First-principles data

r²SCAN run on In-Ga-Zn oxide (amorphous, 2:1:3 metal atomic ratio), O atom (bonded to 2 In and 2 Zn; 2.95 Å from the defect) at an O vacancy with two H 3.6 and 3.9 Å away (charge +2; as one H on metal and a hydroxyl; the missing O was bonded to 1 In and 3 Zn; the metals nearest to the vacant site are Zn at 1.7 Å, Zn at 2.2 Å, Zn at 2.2 Å, In at 2.5 Å and Zn at 3.0 Å) (remark: not checked against measurements; a learned potential made the glass; without the cell's charged background, about 0.2 eV higher per unit of positive charge; with the core hole its sign may differ) finished: initial-state O 1s binding energy relative to the average for oxygen in the defect-free film = 0.11 eV, initial-state O 1s core-level binding energy shift relative to the same atom in the defect-free structure = 0.26 eV
binary-encounter-Bethe (BEB) theory on G0W0 levels//ωB97X-D3(BJ) run on gaseous GeCl3(NH2), name: aminotrichlorogermane (remark: this method missed its lab check) finished: total electron ionization (EI) cross-section maximum = 15.6 Å²
DD-r2SCAN run on baddeleyite-type hafnium dioxide, W_Hf–Si_Hf, in its lowest form at each charge (remark: the supercell may bias an open shell's anisotropy; not checked against measurements) finished: linear strain dependence of the formation energy under in-plane biaxial tension on (001), defect charge +1, Fermi level pinned at the valence band edge = 178 meV/%, rate of change of formation energy with axial tensile strain, stress applied along [100] only, charge +1, electron chemical potential at the valence band maximum = 23 meV/%
r2SCAN+rVV10 run on Ir(111), with a quarter layer of O in fcc hollows (2×2), band of the rock of CH2 bonded to two C (mixed with the rock of CH3 bonded to C; the lower in wavenumber of 2 such; one mode per cell) at the reacting site after the step Ru(EtCp)2 → C14H17Ru* + H* (Ru(EtCp)2 dissociates at a C-H bond of an ethyl's CH3), 1.0 nm² cell (remark: such values missed their lab check in r2SCAN+rVV10; the product may have lower forms) finished: vibrational frequency in the harmonic approximation = 784 cm^-1
HSE06 run on wurtzite aluminium nitride, Ga_Al–B_Al, charge +1, spin 1/2, about C1 symmetry, nucleus: Al with 4 N at 1.86 to 1.88 Å, 1.88 Å from the atom with the most spin, the higher in isotropic coupling's size of 2 such (remark: the sign means little, as η is near 1) finished: aluminum-27 nuclear quadrupole coupling eQV_zz/h = -3.45 MHz, nuclear quadrupole coupling asymmetry η = 0.93
HISS run on amorphous indium tungsten zinc oxide (In:W:Zn = 3:1:2 in atomic ratio) with interstitial hydrogen (remark: a learned potential made the glass; not checked against measurements; in r2SCAN it would probably ionise first at some sites) finished: spread (1σ) over sites in the smallest single-hop diffusion barrier of H among the cations, charge state -1 = 0.39 eV
r2SCAN ΔSCF run on amorphous InGaZnO4 (cooled at 3 K/ps), metal with a share of the trapped electrons at an O vacancy holding one H (charge -1; with two electrons trapped on metals) (remark: not checked against measurements; a learned potential made the glass; most sites may ionize in a larger cell; most sites are probably less stable than at charge +1) finished: 1-standard-deviation spread of the Zn 2p XPS chemical shift over the 9 sites at which that atom is zinc = 0.18 eV
r²SCAN run on amorphous ternary oxide containing indium and gallium in a mole ratio of 1 to 2, O atom (bonded to 3 Ga; 3.19 Å from the defect) at an O vacancy holding one H (charge -1; as H on metal; the missing O was bonded to 1 In and 2 Ga; nearest metals Ga at 1.8 Å, In at 2.1 Å, Ga at 2.4 Å, In at 3.0 Å and Ga at 3.6 Å) (remark: such values missed their lab check; a learned potential made the glass; it may ionize in a larger cell; metals trap two of the electrons, and in HSE06 such forms are almost never as stable as charge +1) finished: ¹⁷O quadrupolar coupling constant C_Q = 6.03 MHz, asymmetry parameter of the nuclear quadrupole interaction = 0.16
r²SCAN run on elemental silicon-I, Crᵢ–B_Si, charge +1, Cs but nearly C3v symmetry, local vibrational mode: the 2nd highest of 2 (remark: a nearby empty level may soften the modes too much) finished: vibrational frequency in the harmonic approximation = 528 cm^-1, ω_harm (64-site cell, 1 k-point) = 533 cm^-1, harmonic vibrational frequency with the defect's ¹¹B replaced by ¹⁰B = 544 cm^-1
HSE06 run on zinc-blende gallium monophosphide [#216], point defect Li_Ga, net spin 1 μB at charge -1 and 0 μB at charge -2 (remark: from an extrapolated curve; such barriers missed their lab check, and real ones can be far lower) finished: height of the crossing point above the initial-state minimum in the configuration coordinate diagram, electron capture at q = -1 = 2.20 eV, classical hole-capture energy barrier from the crossing of the configuration-coordinate curves, initial charge -2 = 0.19 eV, Marcus barrier for valence-band hole capture by the -2 charge state = 0.09 eV
HSE06-D3(BJ)//r2SCAN+rVV10 run on FeF3(01-12) at its fivefold site, reaction Fe(CH3)3* → Fe vacancy + Fe(CH3)3(g) at a top Fe atom (originally bonded to 5 F), 1.33 nm² cell (remark: not checked against measurements; a state may be metastable; its electronic state is in doubt) finished: energy required for desorption of the etch product = 2.92 eV
r²SCAN run on an extra F atom in amorphous Ta50C25N25, in one cell, at the most stable site, with nearby atoms Ta 2.24, Ta 2.25, Ta 2.27, Ta 2.52, N 2.57 Å away (remark: a most stable site has a host atom moved to another place, and a lower one may have been missed; a learned potential made the glass) finished: QTAIM charge on F = -0.83 e, est. partial vol. of F = 4.1 Å^3, largest shift in a host atom's position (one nitrogen atom) = 2.46 Å
harmonic transition-state theory on r2SCAN+rVV10//rev-vdW-DF2 run on reaction Ru(cymene)(tmm)* → Ru(tmm)* + cymene* on Ru(0001) precovered with 7.5 NH per nm², 1.59 nm² cell, cymene: p-cymene, tmm: trimethylenemethane (remark: the same calculation in rev-vdW-DF2 missed its lab check on clean surfaces' barriers; the layer has a lower arrangement that the search missed; the path may rise further; only an estimate, as no saddle converged; may be too fast, as any rise to the separated fragments isn't counted) finished: log10 k_fwd (s⁻¹) at 200 °C = 4.7, log10 k_fwd (s⁻¹) at 300 °C = 6.0, log10 k_fwd (s⁻¹) at 400 °C = 7.0, log10(s_r) at 300 °C, with s_r the reactive sticking coefficient without blocking by the layer = -2.3
RPBE run on Ge3≡Ge• dangling bond near the GeO₂/Ge(001) interface, 0.9 Å into the Ge from interface 1, total charge 0, reaction: Ge• + H2O → Ge-OH + H (remark: one path at one site in one model; the bonds that change differ from those named; the released atom ends up bonded, not free; may include a change elsewhere in the stack; not checked against measurements) finished: transition-state energy relative to the isolated neutral dangling bond and gas-phase H₂O = 2.11 eV, relative energy of the final state (zero: separated neutral dangling bond and H₂O gas molecule) = 1.84 eV
LDA on PBEsol geometries run on molybdenum [#229], randomly distributed substitutional Ru on Mo sites, 12.0 per 100 lattice sites finished: density of states at the Fermi level = 0.84 states/(eV atom)
ωB97X-D3(BJ) run on transition state of the gas-phase ligand exchange Ir(acac)(cod) + BCl3 → Ir(cod)Cl + BCl2OC(CH3)(CHC(CH3)(O)), singlet path, step 1 of 2; acac: acetylacetonate, cod: 1,5-cyclooctadiene finished: r_Ir–O (bond cleaved in the reaction) = 2.09 Å, Mayer bond order of the reaction's scissile Ir–O bond = 0.69, r_B–Cl (bond cleaved in the reaction) = 1.76 Å, Mayer bond order of the reaction's scissile B–Cl bond = 1.24, r(Ir–Cl) for the bond made in the reaction = 3.25 Å, MBO(Ir–Cl) for the bond formed during the reaction = 0.07
PBEsol on r2SCAN+rVV10 geometries run on a shorted capacitor of wurtzite Al0.86Sc0.14N (0001) between WSi2(110) electrodes, 8 cation planes thick, ordered alloy with zigzag chains of the rarer cation, tetragonal WSi2 strained to fit the film, abrupt single-domain model (remark: not checked against measurements; the electrode is strained by up to 7.7%; an electrode reconstructed) finished: E_⊥ in the film (normal to the film plane, negative if opposing P) = 2.2 MV/cm
PBEsol ΔSCF on r2SCAN+rVV10 geometries run on adsorbate-free W (110) facet, Cl atom (bonded to Al, and to W of the surface) of intact adsorbed AlMe2Cl, coverage 0.88 per nm² (remark: not checked against measurements; at best metastable, as a reacted form is lower) finished: core-level Cl 2p3/2 binding-energy shift (relative to Cl bonded to Al in gaseous AlMe2Cl, after adding the adsorbate-free surface's work function) = -1.45 eV
optB86b-vdW on r2SCAN geometries run on niobium(III) nitride [#187], scandium diffusion via vacancies, on Nb's site, paired with a vacancy of Nb (remark: not checked against measurements) finished: solute–vacancy binding energy (positive = attractive) = 0.48 eV
transition-state theory on RPBE//r2SCAN+rVV10 run on β-ZrF₄ (-111) facet, ligand transfer F* + SiCl3(CH3) → Cl* + SiFCl2(CH3), which hands Cl to a top Zr atom (originally bonded to 6 F), 1.80 nm² cell (remark: r2SCAN+rVV10 missed its lab check on barriers) finished: log10 of the reaction rate per free site (s⁻¹) from the gas at 1 Torr and 150 °C = -16.3, log10 of the reaction rate per free site (s⁻¹) from the gas at 1 Torr and 250 °C = -13.2, log10 of the reaction rate per free site (s⁻¹) from the gas at 1 Torr and 350 °C = -11.0
PBEsol at r2SCAN's lattice run on beta-trisilicon tetranitride, P_Si–B_Si, charge +1, C1 symmetry (remark: the defect has a further local mode, which wasn't calculated) finished: ⟨d(P–N)⟩ (defect P, 4 neighbors, 84-site cell, 1 k-point) = 1.667 Å, ⟨d(B–N)⟩ (defect B, 2 neighbors, 84-site cell, 1 k-point) = 1.576 Å
LDA run on dual cation-doped m-ZrO₂ (P21/c) with La on 6.25% and Sc on 6.25% of cation sites and charge-compensating vacancies on 3.12% of O sites, stress-free, one quasi-random Zr28La2Sc2O62 cell (remark: not checked against measurements; a more distorted form of the stress-free polar phase is lower) finished: energy relative to the polar o-phase (Pca2_1) = -20.0 meV per formula unit
r2SCAN+rVV10 run on β-ZrF₄ (100) facet, reaction Zr(OH)4* → Zr vacancy + Zr(OH)4(g) at a top Zr atom (originally bonded to 6 F), 1.54 nm² cell (remark: not checked against measurements) finished: energy required for desorption of the etch product = 4.37 eV
r²SCAN run on C_i near the nitrided SiO₂/4H-SiC(11-20) interface, 0.9 Å into the 4H-SiC from interface 2, bonded to 1 O at charge +2, bonded to 1 N + 3 Si at charge -2 (remark: one site in one model; the same calculation in HSE06 missed its lab check) finished: spacing of the (q/q−1) and (q+1/q) charge transition levels, U_eff = ε(q/q−1) − ε(q+1/q), at q = 0 = 1.68 eV
rev-vdW-DF2 run on amorphous SiO₂ with 4.1 OH/nm², band of the antisymmetric C-H stretch of CH3 bonded to Si (4 modes per cell) at the reacting site after the step O-H* + SiMe3(OMe) → O-SiMe2(OMe)* + CH4, 1.5 nm² cell (remark: one small patch, and a learned potential made the glass; the product may have lower forms) finished: average bond length for the stretching mode = 1.102 Å
r²SCAN run on amorphous ternary oxide containing indium and gallium in a mole ratio of 1 to 5, O atom (bonded to 3 Ga; 3.50 Å from the defect) at an O vacancy holding one H (charge -1; as H on metal; the missing O was bonded to 1 In and 2 Ga; nearest metals In at 1.8 Å, Ga at 2.0 Å, Ga at 2.2 Å, Ga at 3.3 Å and Ga at 3.5 Å) (remark: such values missed their lab check; a learned potential made the glass; metals trap two of the electrons, and in HSE06 such forms are almost never as stable as charge +1) finished: ¹⁷O quadrupolar coupling constant C_Q = 5.57 MHz, asymmetry parameter of the nuclear quadrupole interaction = 0.47
ωB97M-V//ωB97X-D3(BJ) run on product complex of the vapor-phase ligand redistribution Ti(CH₃)₃I + Al(CH₃)₃ → Ti(CH₃)₄ + Al(CH₃)₂I, singlet (remark: not checked against measurements) finished: relative enthalpy at 298 K (vs. separated reactants) = -29.3 kJ mol⁻¹
r2SCAN ΔSCF run on In-Ga-Zn oxide (amorphous, 4:1:1 metal atomic ratio), O atom (of a hydroxyl; neighbours In at 2.16 Å (which has 6 O), In at 2.32 Å (6 O), In at 2.48 Å (6 O); H at 0.983 Å; 0.98 Å from the defect) at interstitial H (charge -1; as a hydroxyl; nearest metals In at 2.5 Å, In at 2.5 Å, Zn at 2.5 Å, In at 2.8 Å and In at 3.0 Å) (remark: a learned potential made the glass; metals trap two of the electrons, and in HSE06 such forms are almost never as stable as charge +1; includes a lasting rearrangement of the glass; without the cell's charged background, about 0.2 eV higher per unit of positive charge) finished: O 1s binding energy relative to the average for oxygen in the defect-free film = 1.11 eV
LC-ωPBE-D3(BJ)/SMD//B3LYP-D4 run on the aqueous cleavage of the Si-Cl bond of Si(SiH3)3-Cl (a cluster model of silicon after a halogen's etch) by water, 2 further explicit waters, in pure water, associative path (remark: this method missed its lab check; no saddle was found, so a constrained structure stands in for it) finished: Gibbs free energy change at 25 °C from the separated reactants to transition state 1 (Si-O bond-forming step) = 25.3 kJ mol⁻¹
r²SCAN run on In-Ga-Zn oxide (amorphous, 5:1:3 metal atomic ratio), O atom (bonded to 1 In and 3 Zn; 3.72 Å from the defect) at interstitial H (charge +1; as a hydroxyl; nearest metals Zn at 2.4 Å, Ga at 2.4 Å, In at 2.4 Å, In at 2.5 Å and Zn at 2.6 Å) (remark: such values missed their lab check; a learned potential made the glass) finished: ¹⁷O quadrupolar coupling constant C_Q = 2.35 MHz, asymmetry parameter of the nuclear quadrupole interaction = 0.16
HSE06 run on zinc-blende GaAs [F-43m], Ga on As's site next to Ga on As's site, charge -1, spin 1/2, about C1 symmetry, nucleus: Ga with 4 Ga at 2.39 to 2.55 Å, part of the defect and with the most spin (remark: sensitive to the k-mesh; rough, as it's sensitive to the k-mesh; the isotropic part lacks core polarization) finished: smallest-magnitude principal value of the ⁶⁹Ga hyperfine tensor = 62.9 MHz, intermediate-magnitude principal value of the ⁶⁹Ga hyperfine tensor = -150 MHz, principal value of A(⁶⁹Ga) with the greatest magnitude = -159 MHz
r2SCAN+rVV10 run on bare (010) surface of NiSi (space group Pnma, b < a and b < c), N atom (bonded to 2 C and Si) of intact adsorbed SiH2(NEt2)2, coverage 0.44 per nm² (remark: the thin slab distorts; the surface is metastable, as it has a lower form) finished: bonded N–C distance = 1.47 Å, bonded N–Si distance = 1.70 Å, height above the topmost non-hydrogen atom of the adsorbate-free surface = 3.5 Å